Q: What does r2SCAN on HSE06 geometries give for Be on Ga's site next to a vacancy of N in wurtzite GaN in P63mc (charge +1, spin 1/2, about C3v symmetry) (remark: this charge is never the stable one)?
A: The sum of Be atomic spin populations is 0.03 electrons, the sum of Ga atomic spin populations is 0.61 electrons and the sum of N atomic spin populations is 0.36 electrons.